First-principles data

- Y2O3 (space group #167): r²SCAN calculated min. direct gap 5.19 eV; vs experiment: Y2O3 (Ia-3): band gap = 5.6 eV (approximate)
- Cs2AgBiI6 (space group Fm-3m): HSE06 calculated min. direct gap 2.38 eV
- Tl2PdSe2 (space group #36): r2SCAN+rVV10 calculated min. direct gap 0.61 eV
- KSrSb (space group #62): HSE06 calculated min. direct gap 2.05 eV
- LuMnPO (space group #129): r²SCAN calculated min. direct gap 1.17 eV
- Ca2La2N3I (space group #166): HSE06 calculated min. direct gap 1.71 eV, ρ_calc 5.32 g/cm^3, E_hull (compound itself excluded from the hull) 7 meV per atom
- CeNF (space group #129): HSE06 calculated min. direct gap 2.57 eV
- RaBa3Ta2O9 (space group P3): PBEsol calculated min. direct gap 3.58 eV